{"formula": "non-crystalline HfO2-Al2O3-SiO2 (molar ratio 52.1:21.2:26.7)", "xc": "r2SCAN with HSE06's shift", "remark": "a learned potential made the glass", "theoretical optical band gap (Tauc) [eV]": 5.826, "refractive index n at λ = 633 nm": 1.839}
{"formula": "non-crystalline S40As39Se21", "xc": "r2SCAN with HSE06's shift", "remark": "a learned potential made the glass; this method failed a lab check: Tauc gap, between like materials", "theoretical optical band gap (Tauc) [eV]": 1.953}
{"formula": "non-crystalline Al2O3-SiO2 (molar ratio 72.4:27.6)", "xc": "r2SCAN with HSE06's shift", "remark": "a learned potential made the glass", "theoretical optical band gap (Tauc) [eV]": 5.773, "refractive index n at λ = 633 nm": 1.641}
{"formula": "amorphous Hf89Al11 oxide", "xc": "r2SCAN with HSE06's shift", "remark": "a learned potential made the glass", "theoretical optical band gap (Tauc) [eV]": 5.467, "refractive index n at λ = 633 nm": 2.049}
{"formula": "non-crystalline Al2O3-HfO2-SiO2 (molar ratio 53.8:24.6:21.5)", "xc": "r2SCAN with HSE06's shift", "remark": "a learned potential made the glass", "theoretical optical band gap (Tauc) [eV]": 6.043, "refractive index n at λ = 633 nm": 1.737}
{"formula": "non-crystalline Ta2O5-PbO (molar ratio 68.1:31.9)", "xc": "r2SCAN with HSE06's shift", "remark": "a learned potential made the glass", "theoretical optical band gap (Tauc) [eV]": 4.384, "refractive index n at λ = 633 nm": 2.140}
{"formula": "non-crystalline Hf0.47Zr0.4Al0.13O1.22N0.48", "xc": "r2SCAN with HSE06's shift", "remark": "a learned potential made the glass", "theoretical optical band gap (Tauc) [eV]": 3.652, "refractive index n at λ = 633 nm": 2.298}
{"formula": "non-crystalline Al2O3-HfO2-La2O3-SiO2 (molar ratio 38.5:38.5:15.4:7.7)", "xc": "r2SCAN with HSE06's shift", "remark": "a learned potential made the glass", "theoretical optical band gap (Tauc) [eV]": 5.850, "refractive index n at λ = 633 nm": 1.859}
{"formula": "amorphous Al42Ba34B24 oxynitride with 11% N", "xc": "r2SCAN with HSE06's shift", "remark": "a learned potential made the glass", "theoretical optical band gap (Tauc) [eV]": 4.642, "refractive index n at λ = 633 nm": 1.724}
{"formula": "non-crystalline Al2O3-HfO2-Nb2O5 (molar ratio 30.5:47.3:22.1)", "xc": "r2SCAN with HSE06's shift", "remark": "a learned potential made the glass", "theoretical optical band gap (Tauc) [eV]": 4.545, "refractive index n at λ = 633 nm": 1.999}
{"formula": "non-crystalline Se93Sn7", "xc": "r2SCAN with HSE06's shift", "remark": "a learned potential made the glass; this method failed a lab check: Tauc gap, between like materials", "theoretical optical band gap (Tauc) [eV]": 1.365}
{"formula": "non-crystalline S79Sb9Ge6Se6", "xc": "r2SCAN with HSE06's shift", "remark": "a learned potential made the glass; this method failed a lab check: Tauc gap, between like materials", "theoretical optical band gap (Tauc) [eV]": 1.992}
{"formula": "non-crystalline Ta2O5-SiO2 (molar ratio 43.9:56.1)", "xc": "r2SCAN with HSE06's shift", "remark": "a learned potential made the glass", "theoretical optical band gap (Tauc) [eV]": 4.934, "refractive index n at λ = 633 nm": 1.840}
{"formula": "non-crystalline SiO2-ZrO2 (molar ratio 90:10)", "xc": "r2SCAN with HSE06's shift", "remark": "a learned potential made the glass", "theoretical optical band gap (Tauc) [eV]": 5.880, "refractive index n at λ = 633 nm": 1.516}
{"formula": "non-crystalline Al0.53Si0.47O1.37N0.24", "xc": "r2SCAN with HSE06's shift", "remark": "a learned potential made the glass", "theoretical optical band gap (Tauc) [eV]": 5.646, "refractive index n at λ = 633 nm": 1.666}
{"formula": "non-crystalline SiO2-ZnO-Y2O3-Na2O (molar ratio 64.8:25.3:6:3.8)", "xc": "r2SCAN with HSE06's shift", "remark": "a learned potential made the glass", "theoretical optical band gap (Tauc) [eV]": 5.097, "refractive index n at λ = 633 nm": 1.618}